Calculated properties

compound  symmetry  functional  remark  mixing energy relative to InSi2NbO8 and InGe2NbO8 in the I-4m2 structure [meV atom⁻¹]
InSiGeNbO8  I-4m2  DFT-LDA  doubtful: it includes the strain energy of another functional's geometry  6.824